Calculations on cubic BaBiO3 (space group Pm-3m) with revTPSS yield a density of states N(E) averaged over approximately E_F ± 0.2 eV of 0.161 states/eV per atom and a structural energy difference relative to the C2/m form of 22.51 meV per atom.

With DFT-PBEsol, we obtain for MnNBr (space group Cmmm) (at 6 GPa) a density of states N(E) averaged over approximately E_F ± 0.2 eV of 0.510 states/eV per atom, a spin polarization near E_F of 48.60 % and a maximum site-projected spin moment of 3.101 Bohr magnetons.

Calculations on rhombohedral ordered Ta0.4Nb0.6C (space group R-3m) ((0001) plane strained biaxially by +1%, remaining dimensions unchanged) with DFT (LDA) yield a density of states N(E) averaged over approximately E_F ± 0.2 eV of 0.383 states/eV per atom.

Calculations on orthorhombic ZrNbTa2Si2 (space group Amm2) (pressurized to 6 GPa) with DFT (LDA) yield a density of states N(E) averaged over approximately E_F ± 0.2 eV of 0.664 states/eV per atom.

With DFT-PBE, we obtain for WC-type NbN (uniaxial strain ε = +0.5% along [0001]) a density of states N(E) averaged over approximately E_F ± 0.2 eV of 0.110 states/eV per atom, an energy relative to the unstrained structure of 0.555 meV per atom and an applied uniaxial stress (σ > 0 for tension) of 3.446 GPa.

With DFT-PBE, we obtain for cubic Cu (space group Fm-3m) a density of states N(E) averaged over approximately E_F ± 0.2 eV of 0.306 states/eV per atom, a mean Fermi velocity ⟨v_F⟩ of 10.79 10⁵ m/s, a polycrystalline shear modulus in the Voigt-Reuss-Hill approximation of 53.23 GPa, an E_Hill of 142.8 GPa, a C11 of 186.4 GPa and a C44 of 82.76 GPa. As measured, Cu (Fm-3m) has a shear modulus of 44.1 GPa (291 K), a Young's modulus of 117 GPa (hard temper), a C11 of 168.3 GPa (single crystal, 298 K) and a C44 of 75.6 GPa (cubic, single crystal).

Calculations on cubic InTe (space group Fm-3m) with DFT-PBEsol yield a density of states N(E) averaged over approximately E_F ± 0.2 eV of 0.458 states/eV per atom.

With DFT-PBEsol, we obtain for monoclinic HfTi2IrSi4 (space group Pm) (under biaxial strain of -3% in the (001) plane) a density of states N(E) averaged over approximately E_F ± 0.2 eV of 0.480 states/eV per atom, an energy relative to the unstrained structure of 18.85 meV per atom and a mean biaxial stress (tension positive) of -6.662 GPa.

Calculations on cubic VZn3 (space group Pm-3m) with DFT-PBEsol yield a density of states N(E) averaged over approximately E_F ± 0.2 eV of 0.500 states/eV per atom and a mean Fermi velocity ⟨v_F⟩ of 3.601 10⁵ m/s.

With DFT-PBE, we obtain for monoclinic HfSnSe4 (space group P2/m) (pressurized to 4 GPa) a density of states N(E) averaged over approximately E_F ± 0.2 eV of 0.192 states/eV per atom.

Calculations on an isolated sheet of Sr2CoO2I2 with DFT-PBEsol yield a density of states N(E) averaged over approximately E_F ± 0.2 eV of 0.799 states/eV per atom, a spin polarization near E_F of -89.73 % and a maximum site-projected spin moment of 2.010 Bohr magnetons.

Calculations on RuCoSi4 (space group R-3m) (at 20 GPa) with SCAN yield a density of states N(E) averaged over approximately E_F ± 0.2 eV of 0.296 states/eV per atom.

Calculations on tetragonal HfTi2N3 (space group I4/mmm) (under biaxial strain of +2.25% in the (001) plane) with DFT-PBE yield a density of states N(E) averaged over approximately E_F ± 0.2 eV of 0.409 states/eV per atom, an energy relative to the unstrained structure of 19.32 meV per atom and a mean biaxial stress (tension positive) of 12.60 GPa.

Calculations on trigonal ordered Si0.5Ge0.25Sn0.25 (space group P3m1) with DFT (LDA) yield a density of states N(E) averaged over approximately E_F ± 0.2 eV of 0.119 states/eV per atom.

With DFT (LDA), we obtain for tetragonal SrPd2Sb2 (space group I4/mmm) (pressurized to 8 GPa) a density of states N(E) averaged over approximately E_F ± 0.2 eV of 0.342 states/eV per atom.

Calculations on rock-salt InSe (space group Fm-3m) with PBE+D3(BJ) yield a density of states N(E) averaged over approximately E_F ± 0.2 eV of 0.493 states/eV per atom, a mean Fermi velocity ⟨v_F⟩ of 8.489 10⁵ m/s, a polycrystalline shear modulus in the Voigt-Reuss-Hill approximation of 14.50 GPa, an E_Hill of 40.08 GPa, a structural energy difference relative to the R3m form of 24.19 meV per atom and a Poisson's ratio (Voigt–Reuss–Hill average) of 0.382.

Calculations on Hf2RuNi (space group P4/mmm) with DFT-PBE yield a density of states N(E) averaged over approximately E_F ± 0.2 eV of 0.717 states/eV per atom and a mean Fermi velocity ⟨v_F⟩ of 3.993 10⁵ m/s.

Calculations on Ni3Ga (space group Pm-3m) with DFT-PBEsol yield a density of states N(E) averaged over approximately E_F ± 0.2 eV of 1.062 states/eV per atom, a mean Fermi velocity ⟨v_F⟩ of 2.133 10⁵ m/s, a spin polarization near E_F of -31.85 % and a maximum site-projected spin moment of 0.213 Bohr magnetons.

Calculations on cubic Pd (space group Fm-3m) with DFT-PBE yield a density of states N(E) averaged over approximately E_F ± 0.2 eV of 2.103 states/eV per atom and a mean Fermi velocity ⟨v_F⟩ of 2.926 10⁵ m/s.

With DFT-r2SCAN, we obtain for L12 La3In (space group Pm-3m) (under biaxial strain of -2% in the (110) plane) a density of states N(E) averaged over approximately E_F ± 0.2 eV of 1.327 states/eV per atom, an energy relative to the unstrained structure of 5.831 meV per atom and a mean biaxial stress (tension positive) of -1.549 GPa.

With DFT-PBEsol, we obtain for tetragonal PdNi2Si6 (space group I4/mmm) (pressurized to 4.5 GPa) a density of states N(E) averaged over approximately E_F ± 0.2 eV of 0.306 states/eV per atom.

With DFT-PBE, we obtain for tetragonal RuPt2Ni (space group P4/mmm) (uniaxial strain ε = -2.4% along [110]) a density of states N(E) averaged over approximately E_F ± 0.2 eV of 1.589 states/eV per atom, an energy relative to the unstrained structure of 10.08 meV per atom and an applied uniaxial stress (σ > 0 for tension) of -9.957 GPa.

With DFT-PBE, we obtain for rhombohedral Sb (space group R-3m) (+3.6% biaxial strain in the (0001) plane, other dimensions held) (remark: doubtful) a density of states N(E) averaged over approximately E_F ± 0.2 eV of 0.060 states/eV per atom.

With DFT-PBE, we obtain for monoclinic Fe2Pt3Ni3 (space group C2/m) (under biaxial strain of +1% in the (001) plane) a density of states N(E) averaged over approximately E_F ± 0.2 eV of 1.070 states/eV per atom, a spin polarization near E_F of -56.07 %, a maximum site-projected spin moment of 2.828 Bohr magnetons, an energy relative to the unstrained structure of 2.866 meV per atom and a mean biaxial stress (tension positive) of 3.519 GPa.